r2SCAN+rVV10 gives Pb4Sb6S13 in C2/m an energy above the convex hull of 7 meV/atom, an atomisation energy per atom of 3.45 eV atom⁻¹, a crystallographic density Dx of 5.77 g/cc and a formation energy with SOC of -0.397 eV atom⁻¹. Experimentally, it has a density of 5.743 g/cm³ (robinsonite, monoclinic, X-ray density).